First-principles data

## TiZrS₄ [Imma]
CAM-B3LYP results
remark: doubtful: it includes the strain energy of another functional's geometry
TiS₂–ZrS₂ mixing energy (Fd3̄m endmembers as reference): 14.24 meV atom⁻¹

## Ti₃ZrS₈ [R3̄m]
r2SCANh results
remark: doubtful: it includes the strain energy of another functional's geometry
TiS₂–ZrS₂ mixing energy (Fd3̄m endmembers as reference): 10.16 meV atom⁻¹

## TiZr₃S₈ [R3̄m]
r²SCAN results
remark: doubtful: the cell and its end members may not have kept one structure
TiS₂–ZrS₂ mixing energy (Fd3̄m endmembers as reference): 10.59 meV atom⁻¹